DFT results

| Formula | System | Functional | Remark | Vertical -1 → -2 transition level above the valence band maximum of monolayer MoS2 [eV] | E_rel (q: -1 → -2, after the vertical transition) [eV] | Vertical -2 → -1 transition level above the valence band maximum of monolayer MoS2 [eV] | ΔQ (-1/-2) [amu^½ Å] |
|---|---|---|---|---|---|---|---|
| a Mo vacancy near the interface of amorphous SiO2 on monolayer MoS2 | 3.1 Å into the monolayer MoS2 from interface 1, at a site bonded to 6 S | HSE06+D3(BJ) | one site in one model; includes a wider rearrangement of the stack; the carrier is trapped on other atoms nearby; a broken-symmetry spin state; this method missed its lab check | 2.08 | 0.75 | 1.38 | 8.2 |